{"compound": "Ca2UN3", "space_group": "Immm, orthorhombic", "method": "HSE06 hybrid DFT", "computed least direct gap [eV]": 2.51}
{"compound": "ScCrS3", "space_group": "R-3, rhombohedral", "method": "HSE06 hybrid DFT", "computed least direct gap [eV]": 2.04}
{"compound": "Sc7Cl12", "space_group": "R3", "method": "r2SCAN meta-GGA", "computed least direct gap [eV]": 0.64}
{"compound": "Sr2H2IBr", "space_group": "P4mm", "method": "HSE06 hybrid DFT", "computed least direct gap [eV]": 4.53, "computed band gap with spin-orbit coupling [eV]": 4.34, "computed least direct gap with spin-orbit coupling [eV]": 4.41}
{"compound": "Ba2AmWO6", "space_group": "C2/m, monoclinic", "method": "HSE06 hybrid DFT", "computed least direct gap [eV]": 0.96}
{"compound": "Na4BaBr6", "space_group": "Cmcm", "method": "HSE06 hybrid DFT", "computed least direct gap [eV]": 5.51, "computed band gap with spin-orbit coupling [eV]": 5.30, "computed least direct gap with spin-orbit coupling [eV]": 5.34}
{"compound": "In2GaI3", "space_group": "Immm", "method": "HSE06 hybrid DFT", "computed least direct gap [eV]": 1.57, "computed band gap with spin-orbit coupling [eV]": 1.45, "computed least direct gap with spin-orbit coupling [eV]": 1.51}
{"compound": "SbP2O6F2", "space_group": "P-3", "method": "HSE06 hybrid DFT", "computed least direct gap [eV]": 1.47, "computed band gap with spin-orbit coupling [eV]": 1.37}